Within r2SCAN, one added water molecule (whole or as two hydroxyls) in amorphous In2O3 (charge 0, as two hydroxyls, with O bonded to In at 2.14 Å, In at 2.21 Å, In at 2.64 Å, and O bonded to In at 2.25 Å, In at 2.29 Å, In at 2.30 Å) (remark: a learned potential made the glass) is found to have a highest local vibrational mode frequency of the defect (harmonic, frozen host) of 3706 cm⁻¹ and an average Bader effective charge of the O in question of -1.27 e.
A surface Mo atom (bonded to O, H and 10 Mo; 1.2 Å below the adsorbate-free surface's top heavy atom; one of 2 alike) beside the adsorbed product of the step H2 → H* + H* (H2 dissociates at a bond to H) on Mo(110), with half a layer of O in threefold hollows (2×1) (coverage 0.89 per nm²) was studied in r2SCAN on r2SCAN+rVV10 geometries (remark: the product may have lower forms), where its Q_Bader of Mo (ground state) equals 0.47 e and its atoms-in-molecules (AIM) charge on Mo with the core vacancy present and its charge counted equals 0.02 e.
the gas-phase silylation Cu(acac)2 + SiH4 → Cu(SiH3)(acac) + Hacac (Hacac: acetylacetone (enol), acac: acetylacetonate) was studied in r2SCAN-D4//ωB97X-D3(BJ) (remark: not checked against measurements), where its ΔH_rxn at 298 K equals 120.4 kJ mol⁻¹.
H interstitial in amorphous In-Zn-O (In:Zn = 5:1) (site average) was studied in HISS (remark: a learned potential made the glass; leaves out levels buried in the valence band, so may be too shallow), where its EKS − E_CBM for the occupied H level, q = -1 equals -2.27 eV.
Within HSE06 on r2SCAN geometries, a Zn atom (bonded to 4 O; to 5 O without the defect; 2.69 Å from the defect) at interstitial H (charge -1; as a hydroxyl; nearest metals Zn at 2.3 Å, Ga at 2.4 Å, Zn at 2.7 Å, In at 2.8 Å and Ga at 2.8 Å) in a-InGaZnO (In:Ga:Zn = 3:1:2) (remark: such values missed their lab check; a learned potential made the glass; it may ionize in a larger cell; metals trap two of the electrons, and in HSE06 such forms are almost never as stable as charge +1; includes a lasting rearrangement of the glass) is found to have a zinc-67 quadrupolar coupling C_Q of 20.0 MHz.
Within rev-vdW-DF2//r2SCAN+rVV10, GaN(0001) with 1.9 × 10¹⁴ HF/cm² adsorbed on an initial termination of 75% Ga–OH and 25% Ga–H2O (surface area of 1.05 nm² per cell) (remark: the polar slab has an unscreened field; the starting surface has a lower form) is found to have a vacuum-level shift ΔE_vac from the unmodified surface, with the slab-interior potential as reference of 0.48 eV.
Within HISS, oxygen vacancy with incorporated sulfur near the interface of amorphous SiO2 on amorphous InGaZnO4, model 2 (1.3 Å deep in a-InGaZnO4, measured from interface 2) (remark: one site in one model; a lower structure may be missing; includes a wider rearrangement of the stack; its depth differs with its charge; not checked against measurements) is found to have a binding energy of S relative to a free S atom (positive if bound), charge state +2 before and after binding of 2.56 eV.
Within LDA on r2SCAN+rVV10 geometries, a T-phase (P42/nmc) Hf0.5Zr0.5O2 (110) film with 6 layers of metal ions and vacuum on both sides (indices based on a 3.6 × 3.6 × 5.2 Å unit cell, layered Hf/Zr ordering, 3 adsorbed H2O per face, 26 Å² surface cell) (remark: not checked against measurements) is found to have an energy measured from the monoclinic (P21/c) bulk and a reservoir of free H2O at 0 K of -230.0 meV per cation and a parent-crystal ΔE vs. bulk monoclinic (P21/c) of 84.7 meV per cation.
Within r2SCAN, an interstitial hydrogen atom in molybdenite (MoS2) (P63/mmc) (2H polytype, at the measured lattice, charge 0, Cs symmetry, atom: the defect's H, with 1 S as neighbours) is found to have a highest single-atom vibrational wavenumber with all other atoms frozen of 2062 cm⁻¹, a second-highest vibrational wavenumber from the single-atom partial Hessian (all other atoms frozen) of 615 cm⁻¹ and a single-atom vibrational frequency in the softest direction with all other atoms frozen of 521 cm⁻¹.
An O atom (bonded to 4 Ga; 3.47 Å from the defect) at an O vacancy holding two H (charge +2; as one H on metal and a hydroxyl; the missing O was bonded to 3 Ga; nearest metals Ga at 1.8 Å, Ga at 2.4 Å, Ga at 2.8 Å, Ga at 2.9 Å and Ga at 3.1 Å) in a-InGaZnO (In:Ga:Zn = 1:4:1) was studied in r2SCAN (remark: such values missed their lab check; a learned potential made the glass), where its NQCC C_Q for ¹⁷O equals 3.20 MHz and its quadrupolar asymmetry parameter ηQ equals 0.70.
an isolated pair of neutral Ne and Ba atoms (lowest electronic state found, relative to the separate atoms) was studied in scalar-relativistic MP2 (remark: not checked against measurements), where its pair potential V(r) at r = 1.2 Å equals 42.05 eV, its pair potential V(r) at r = 1.3 Å equals 29.40 eV, its pair potential V(r) at r = 1.4 Å equals 20.80 eV, its pair potential V(r) at r = 1.5 Å equals 14.72 eV, its pair potential V(r) at r = 1.6 Å equals 10.37 eV and its pair potential V(r) at r = 1.8 Å equals 5.035 eV.
The reaction Al (adatom) + Si (top layer) → Al (top layer) + Si (adatom) (an adatom's exchange into the top layer) on Si0.75Ge0.25 (001) 2x1, clean, fully strained to Si, in-plane strain −1.0% (A = 2.36 nm² per surface cell) was studied in transition-state theory on RPBE//r2SCAN+rVV10 (remark: not checked against measurements; one random arrangement of the alloy), where its log10 of the rate constant in s⁻¹ at 400 °C equals 3.2, its log10 of the rate constant in s⁻¹ at 600 °C equals 5.4, its log10 of the rate constant in s⁻¹ at 800 °C equals 6.8 and its log10 of the rate constant in s⁻¹ at 1000 °C equals 7.8.
Within r2SCAN+rVV10, the removal of one surface atom as SiF4(g) on rearranged form of amorphous SiO2 with OH, after replacing 4.1 OH per nm² by F (1.45 nm² cell) (remark: not checked against measurements; a rebuilt layer, which a real surface needn't reach; an upper bound; one patch of a glass that a learned potential made) is found to have an energy cost of removal at the easiest site found, with any ligands abstracted from the surface of 8.70 eV.
layered hexagonal (held flat) AlN with Mg on 25% of the cation sites and Mo on 8.33% of the cation sites (stress-free, one quasi-random Al32Mg12Mo4N48 cell) was studied in r2SCAN+rVV10, where its crystal volume per cation-sublattice site equals 20.92 Å3, its ratio of lattice constants c/a equals 1.249 and its total spin magnetic moment per cell, from a ferromagnetic starting configuration equals -1 μ_B.
Within HSE06, beryllium incorporated on the tantalum sublattice in B-Ta2O5 (remark: the host's gap is unsure) is found to have a triple donor level (2+/3+) above Ev of 1.04 eV and a triple donor level (2+/3+) below Ec of 3.72 eV.
Within r2SCAN, an O atom (bonded to 1 In, 1 Ga and 1 Zn; to 1 In, 1 Ga and 2 Zn without the defect; 1.76 Å from the defect) at an O vacancy (charge +2; the missing O was bonded to 2 In, 1 Ga and 1 Zn; nearest metals In at 2.2 Å, Ga at 2.3 Å, In at 2.3 Å, Zn at 2.9 Å and Zn at 3.4 Å) in a-InGaZnO (In:Ga:Zn = 2:1:3) (remark: not checked against measurements; a learned potential made the glass; includes a lasting rearrangement of the glass; without the cell's charged background, about 0.2 eV higher per unit of positive charge; with the core hole its sign may differ) is found to have an initial-state O 1s core-level binding energy shift relative to the O average in the defect-free film of 0.17 eV and a change in the atom's initial-state O 1s binding energy on introducing the defect of 0.06 eV.
The reaction Zr(NMe2)4 → Zr(NMe2)3* + NMe2* (Zr(NMe2)4 = tetrakis(dimethylamido)zirconium) at a full inhibitor layer of acetylacetone (enol) (bound by Hacac → C5H7O2* + ½ H2; 2.7 per nm²) on bare Cu(111) (1.48 nm² cell, gas at 10 Pa) was studied in transition-state theory on r2SCAN+rVV10 (remark: not checked against measurements; a higher saddle may lie on the way; a product has no bond to the surface, and might desorb; from a constrained structure, not a true saddle; includes a rearrangement of the surface; the inhibitors move aside, over an unknown barrier; with estimated vibrations), where its log10 of the net turnover frequency in s⁻¹ at 150 °C, neglecting competing reactions equals -10.9, its log10 of the net turnover frequency in s⁻¹ at 250 °C, neglecting competing reactions equals -9.9 and its log10 of the net turnover frequency in s⁻¹ at 350 °C, neglecting competing reactions equals -9.3.
Within r2SCAN+rVV10, the etch reaction ScF3(s) + 2 H(Me2amd)(g) → ScF(Me2amd)2(g) + 2 HF(g) (Me2amd = N,N'-dimethylacetamidinate) of ScF3 (bulk) (Pm-3m) is found to have an overall reaction energy, normalized per atom removed of 4.18 eV.
Within r2SCAN+rVV10, Be-substituted wurtzite ZnO (8.33% cation-site substitution) ((0001) film, 0% epitaxial strain, one Zn44Be4O48 SQS supercell) (remark: not checked against measurements) is found to have a unit-cell dimension a of 3.178 Å and a lattice constant c of 5.123 Å.
The etch step (*Si)(*SiH)2SiF + HF(g) + H2O(g) → (*SiH)2SiF2 + *SiH + H2O(g) (HF breaking the Si-Si back bond, with H2O as the proton's relay) on H-covered Si(110) with one adatom bound to each topmost Si (simulation cell of 1.25 nm²) was studied in r2SCAN+rVV10 (remark: this method missed its lab check on barriers; a higher saddle may lie on the way; the saddle covers only part of the step), where its energy barrier from the adsorbed reactants to the transition state equals 1.54 eV, its transition state energy ETS referenced to the free reactants equals 0.70 eV and its reverse barrier height measured from the adsorbed product state equals 1.94 eV.
the gas-phase DEA reaction RhH(PF3)2 + e⁻ → Rh(PF3)2⁻ + H was studied in ωB97M-V//ωB97X-D3(BJ) (remark: not checked against measurements), where its thermodynamic threshold energy at 0 K equals 0.37 eV.
Within r2SCAN with half a core hole, an O atom (neighbours In at 2.16 Å (which has 6 O), In at 2.19 Å (5 O), In at 2.21 Å (5 O), In at 2.41 Å (6 O); 1.77 Å from the defect) at an O vacancy (charge +2; the missing O was bonded to 3 In; nearest metals In at 1.7 Å, In at 2.3 Å, In at 2.4 Å, In at 3.1 Å and In at 3.3 Å) in a-InGaZnO (In:Ga:Zn = 10:1:1) (convolved with a 1 eV broadening function, energies calibrated on the observed peak of ZnO) (remark: not checked against measurements; a learned potential made the glass; includes a lasting rearrangement of the glass) is found to have an O K-edge absorption intensity at the top of peak 1 of 3 (as a cross section) of 1.31 Mb, a X-ray absorption cross-section σ at the 2nd of 3 O K-edge peaks of 0.81 Mb and a photoabsorption cross-section σ at the 3rd of 3 O K-edge peaks of 0.80 Mb.
the decomposition of adsorbed Ir(cyclo[CH2CH2CHCHCH2CHCHCH]) to an adsorbed iridium atom and adsorbed cyclo[CH2CH2CHCHCH2CHCHCH] on the IrAl(110) surface terminated by both aluminum and iridium was studied in optB88-vdW//rev-vdW-DF2 (remark: the same calculation in rev-vdW-DF2 missed its lab check), where its transition-state energy relative to the adsorbed reactant equals 2.54 eV.
Within rev-vdW-DF2, pyridine adsorbed on TiN(111), with a full layer of O in the places of the next N (molecular adsorption, coverage 1.08 nm⁻²) (remark: not checked against measurements; an idealized termination; a bond of the surface opens) is found to have an E_ads (negative for stable adsorption) of -0.79 eV.